Simulation summary

With r²SCAN, we obtain for Bi$_2$AsSeCl in I-4m2 (external pressure of 0.5 GPa) a dilatation ΔV/V of -0.959 %. Calculations on TeAsI in C2/m with r²SCAN+D3(BJ) yield an atomic volume of 32.0 Å³ per atom. With GGA-PBEsol, we obtain for a sheet of WS2 (-0.5% biaxial strain in its plane) (remark: without LO-TO splitting) a highest phonon wavenumber at q = 0 (without LO–TO splitting) of 441 cm⁻¹. Calculations on MnCu$_4$S$_5$ (manganese copper sulfide) in I-4 with GGA-PBEsol yield an E$_f$ of -0.34 eV atom⁻¹. Calculations on YAl2BN4 in No. 10 with RPA@r²SCAN yield an E$_f$ of -0.62 eV atom⁻¹. With PET-OMat-S (machine-learned potential), we obtain for ordered Sr$_{0.5}$Ca$_{0.5}$PtAl$_3$ in Amm2 an atomic volume of 20.5 Å³ per atom. Calculations on ordered Pb$_2$HgS$_{2.5}$Se$_{0.5}$ in P3m1 with r²SCAN yield an atomic volume of 32.5 Å³ per atom. Calculations on AlIn$_2$N$_2$As in Cm with HSE (remark: doubtful: it includes the strain energy of another functional's geometry) yield an E$_f$ of -0.28 eV atom⁻¹. Calculations on As4Te5 in P21/m with optPBE-vdW yield an E$_f$ of 0.07 eV atom⁻¹. Calculations on Al3As2Sb in Immm with SCAN yield a density of states N(E) averaged over approximately E$_F$ ± 0.2 eV of 0.314 states/eV per atom. Calculations on LiLa$_2$FeO$_6$ (lithium lanthanum iron oxide) in R-3 (ε_[0001] = +0.75%, uniaxial) with HISS (remark: not the ground state) yield a calculated band gap of 3.03 eV. With PET-MAD-S 1.6 (machine-learned potential), we obtain for MgCa$_4$Te$_4$S in Immm an atomic volume of 29.5 Å³ per atom. With rSCAN, we obtain for zincblende cobalt mononitride ((110) biaxial strain, ε = -1%) a density of states N(E) averaged over approximately E$_F$ ± 0.2 eV of 0.713 states/eV per atom and an average Fermi velocity of 4.981 10⁵ m/s. Calculations on Pd$_2$B (palladium boride) in I4/mcm (at the lattice parameters of Co$_2$B) with PET-OMat-S (machine-learned potential) yield a C$_{44}$ of 149.2 GPa, a ν$_{VRH}$ of 0.403, a longitudinal wave velocity of the polycrystalline aggregate of 8.901 km/s, a transverse acoustic velocity v$_T$ in polycrystalline form of 3.588 km/s and a θ$_D$ from the mean sound velocity of 589.2 K. With DFT-LDA, we obtain for Si$_2$H$_8$N$_2$ in P2$_1$/c (external pressure of 2 GPa) an atomic volume of 8.2 Å³ per atom. Calculations on Ga$_2$CdGeAs$_4$ in I-42m with r²SCAN yield a m$_h$* (harmonic average over directions) of 0.084 mₑ, a Hill shear modulus of 38.64 GPa, a Hill-averaged Young's modulus of 97.12 GPa, a C$_{11}$ of 103.9 GPa and a C$_{12}$ of 48.68 GPa. With r²SCAN+rVV10, we obtain for ordered Ta$_{0.5}$Nb$_{0.5}$ZrSe$_3$Te in P3m1 (at the lattice parameters of TaNbPt$_2$Se$_6$Te$_2$) a calculated band gap of 0.00 eV. Calculations on CaPbTe2 in P4/mmm with optB88-vdW yield an atomic volume of 34.0 Å³ per atom. With r²SCAN, we obtain for FeCo6Ni2 in Immm an atomic volume of 10.8 Å³ per atom. Calculations on elemental sulfur in Pm-3m (external pressure of 1.5 GPa) with HSE12s (remark: doubtful) yield an average Fermi velocity of 17.85 10⁵ m/s. Calculations on MgGa$_6$Al intermetallic in P4/mmm (external pressure of 10 GPa) with OFR2 yield a density of states N(E) averaged over approximately E$_F$ ± 0.2 eV of 0.343 states/eV per atom. With r²SCAN, we obtain for CdRhH$_6$ (cadmium rhodium hydride) in R-3 an atomic volume of 8.5 Å³ per atom. Calculations on Mn$_4$P$_3$ (manganese phosphide) in C2/m with HISS yield a density of states N(E) averaged over approximately E$_F$ ± 0.4 eV of 0.300 states/eV per atom, a spin polarization near the Fermi level of -24.03 % and a maximum local spin moment of 3.487 Bohr magnetons. Calculations on Ga$_2$InSb$_3$As$_6$ in P3m1 with rev-vdW-DF2 yield an atomic volume of 29.2 Å³ per atom. Calculations on Zr$_2$FeAl$_3$ intermetallic in P6$_3$/mmc with r²SCAN (remark: not the ground state; doubtful) yield an E$_f$ of -0.50 eV atom⁻¹. With MACE-MPA-0 (machine-learned potential), we obtain for ordered Cd$_{0.6}$Hg$_{0.4}$Se$_{0.4}$Te$_{0.6}$ in Cm ((001) biaxial strain, ε = +0.8%) an energy relative to the unstrained structure of 0.955 meV per atom and an average in-plane normal stress (+ tensile, − compressive) of 0.551 GPa. Calculations on platinous sulfide in P6$_3$mc with HSE yield a calculated band gap of 0.00 eV. Experimentally, PtS (P42/mmc) has an optical gap of 0.8 eV (298 K). Calculations on Li$_6$AsBi in P-6m2 with GGA-PBEsol yield an E$_f$ of -0.61 eV atom⁻¹. With GGA-PBEsol, we obtain for Mo2S3 in P21/m (+2.25% biaxial strain in the (001) plane) a calculated band gap of 0.00 eV. Calculations on C$_{14}$H$_{12}$Cl$_6$Si$_2$ in P-1 ((001) biaxial strain, ε = +1.5%) with r²SCAN+rVV10 yield a calculated band gap of 4.47 eV. Calculations on AgYF$_4$ (silver yttrium fluoride) in P4/mmm (at the lattice parameters of AgSbF$_4$) with RS-DDH yield a calculated direct band gap of 6.635 eV and a median ħω of optical transitions of 15.88 eV. With PET-OMat-S (machine-learned potential), we obtain for ordered W$_{0.5}$Mo$_{0.5}$Co$_4$Al in P3m1 an atomic volume of 12.0 Å³ per atom.